1. Na₄MnSc₃Te₈ [R3̄m]: r²SCAN+rVV10 magnetisation 0.11 T, spin polarisation at Fermi level 73 %
2. Li₂Ag₂MgCl₆ [C2/m]: r2SCAN meta-GGA distance to the next valence band 0.04 eV
3. Mg₈RhBi₂ [C2/m]: r2SCAN meta-GGA elastic constant (C46) -3.8 GPa
4. YScCo2Ge2 [P-3m1]: r2SCAN meta-GGA field gradient Vzz (Y) -3.83 ×10²¹ V/m², field gradient's asymmetry (Y) 0.00, field gradient Vzz (Sc) 2.52 ×10²¹ V/m², field gradient's asymmetry (Sc) 0.00, quadrupole coupling size (Sc) 13.4 MHz, highest NQR line (Sc) 2.87 MHz
5. rhodium triarsenide (RhAs₃) [Im3̄]: r2SCAN meta-GGA mean Bader charge (Rh) -0.12 e, mean Bader charge (As) 0.04 e
6. Tl₃MnBr₆ [P1̄]: r²SCAN+U+rVV10 mean Bader basin volume (Tl) 29.1 Å³, mean Bader basin volume (Mn) 12.4 Å³, mean Bader basin volume (Br) 35.6 Å³
7. Ni2RuZn [P4/mmm]: r2SCAN meta-GGA electrons per atom (filled shells, Ni 3d) 8.9, band centre from the Fermi level (filled shells, Ni 3d) -2.15 eV, electrons per atom (filled shells, Ru 4d) 7.3, band centre from the Fermi level (filled shells, Ru 4d) -3.31 eV, electrons per atom (filled shells, Zn 3d) 10, band centre from the Fermi level (filled shells, Zn 3d) -7.59 eV
8. BaCu₂Zn₃ [P6/mmm]: r2SCAN meta-GGA plasma frequency 5.62 eV, rms Fermi velocity 6.73 ×10⁵ m/s, resistivity times mean free path 11.5 ×10⁻¹⁶ Ω m², lowest plasma frequency 4.61 eV, highest plasma frequency 7.24 eV, resistivity times mean free path along best axis 7.76 ×10⁻¹⁶ Ω m²